Q: What does OFR2 give for L12 AgPt₃?
A: The DOS within ~0.4 eV of E_F is 0.889 states/eV per atom.

Task: estimate the r²SCAN+SOC result for a neutral Sc vacancy (site 2 of 3) in YSc3Cu4 (space group P4/mmm) (32-atom cell).
Answer: DOS within ~0.4 eV of E_F 0.697 states/eV per atom

Q: What does DFT-r2SCAN give for a neutral Mn monovacancy in CrHf₂Mn₃ (space group R3̄m) (24-atom supercell) (remark: doubtful)?
A: The DOS within ~0.4 eV of E_F is 0.767 states/eV per atom, the near-E_F spin polarization is -6.59 %, the net magnetic moment of the simulation cell (spin only) is 10.66 μ_B and the maximum site-projected spin moment is 2.414 μ_B.

Q: What does DFT-PBEsol give for a neutral Pt-on-Mg antisite in MgPt3 (space group I4/mmm) (32-atom cell)?
A: The DOS within ~0.4 eV of E_F is 0.775 states/eV per atom.